DFT results

When Mo2SSe2Te (P3m1) is calculated with r2SCAN+rVV10, the density of states within about 0.2 eV of the Fermi energy is 0.383 states/eV per atom. We ran SG4 on LaInSb2Te6 (Imm2) and found that its average volume per atom is 31.6 A^3/atom. We ran DFT-LDA on MoMnIrNi (Pmmm) and found that its density of states within about 0.2 eV of the Fermi energy is 0.826 states/eV per atom, its average Fermi velocity is 3.015 10⁵ m/s, its spin polarisation of the electronic states near the Fermi level is 12.64 % and its largest on-site spin moment is 1.870 μ_B. We ran DFT-LDA on intermetallic Mg6GaAl (Amm2) (remark: doubtful) and found that its density of states within about 0.2 eV of the Fermi energy is 0.451 states/eV per atom. We ran DD-r2SCANH on CuNbO3 (copper niobium oxide) (C2/m) (+2.4% biaxial strain in the (001) plane, other dimensions held) and found that its theoretical VBM–CBM gap is 2.37 eV. Experiment gives unstrained CuNbO3 (C2/m) a band gap of 2.0 eV (approximate value). We ran r²SCAN on Ba2ZrGeO6 (Fm-3m) and found that its ΔHf is -3.07 eV/atom. We ran r2SCAN+D3(BJ) on Pt3TeS5 (Cm) and found that its average volume per atom is 19.8 A^3/atom. When Pb3CdSSe3 (Imm2) (-1% biaxial strain in the (001) plane) is calculated with rVV10 (remark: without LO-TO splitting), the ω_max(Γ) is 203 1/cm. When HgZn4TeS4 (P1) is calculated with PET-OMAD-S (machine-learned potential), the average volume per atom is 21.8 A^3/atom. We ran r²SCAN on Rh3Al (P4/mbm) (on the lattice of Pd3Al) and found that its basal-plane resistivity due to electron-phonon scattering at 300 K is 26.44 μΩ cm, its phonon contribution to the c-axis resistivity at 300 K is 17.56 μΩ cm, its λe-ph is 0.396 and its electron mean free path at 300 K is 4.770 nm. When AlBiO4 (aluminum bismuth oxide) (Cmmm) is calculated with DFT-LDA, the ΔHf is -2.00 eV/atom. We ran GGA-PBEsol on Mg2HgZn5Te8 (magnesium mercury zinc telluride) (P3m1) and found that its bulk modulus K is 45 GPa.